DFT results

Q: What does r2SCAN + harmonic transition-state theory give for a Ga dangling bond back-bonded to three As atoms near the Al₂O₃/In₀.₅Ga₀.₅As(110) interface (1.2 Å into the In0.5Ga0.5As from interface 1, the upper (110) face of In0.5Ga0.5As against Al2O3, total charge 0, reaction: Ga-H → bare Ga + H in a nearby bond) (remark: one path at one site in one model; the bonds that change differ from those named; an end point may not be fully relaxed; the path dips below its end; only H's modes are counted; no tunnelling; not checked against measurements)?
A: The kinetic isotope effect on the reverse rate constant, k_H/k_D, at 125 °C is 1.9 and the kinetic isotope effect on the reverse rate constant, k_H/k_D, at 400 °C is 1.6.